Simulation summary

| Crystal | Space group | Theory | Shortest Al–neighbor distance in the first coordination shell [Å] | Longest center-to-vertex distance in the Al coordination polyhedron [Å] |
|---|---|---|---|---|
| Al8P3As5 | Pm | GGA-PBEsol | 2.368 | 2.463 |
| Al5BN3P3 | Cm | GGA-PBEsol | 1.838 | 2.304 |
| monoclinic ordered Zn3Ga0.5Al1.5O6 | Cm | GGA-PBE | 1.782 | 2.044 |
| monoclinic ordered Ga0.4Al0.6P0.6As0.4 | Cm | GGA-PBE | 2.387 | 2.477 |
| Zn2Al3 | C2/m | GGA-PBEsol | 2.778 | 2.839 |
| InGaAl2N4 | Pm | GGA-PBE | 1.854 | 1.960 |
| monoclinic ordered CuIn0.5Al0.5O2 | P2/m | GGA-PBEsol | 1.900 | 1.980 |
| InGaAl2O6 | Cm | DFT-LDA | 1.741 | 2.074 |
| In2Al3As5 | C2 | GGA-PBE | 2.477 | 2.496 |
| monoclinic ScAl3O6 | Cm | r2SCAN meta-GGA | 1.750 | 2.047 |
| GaAlP2 | Cm | r2SCAN meta-GGA | 2.360 | 2.375 |
| monoclinic AsAl2BN4 | Cm | GGA-PBEsol | 1.851 | 1.929 |